formula  method  shortest distance to an Ag atom at the transition state of the lowest-barrier hop [Å]  vertical distance above the clean surface's outermost atom at the saddle of the minimum-barrier hop [Å]  QTAIM (Bader) charge at the saddle point of the lowest-barrier hop [e]  adatom local spin magnetic moment, magnitude, by Hirshfeld analysis at the saddle of the minimum-barrier hop [μ_B]
lone C ad-atom on Ag(111)  r²SCAN+rVV10  2.00  0.94  -0.56  0.00